Simulation summary

Q: What does DFT (r2SCAN) give for rhombohedral ordered Mg₀.₇₅Zn₀.₂₅Se₀.₂₅Te₀.₇₅ [R3m]?
A: The D_calc is 4.082 g/cm^3, the average nearest-neighbor distance is 2.661 angstrom, the unit-cell parameter a is 4.412 angstrom and the mean distance between the magnesium site and the 4 closest atoms is 2.719 angstrom.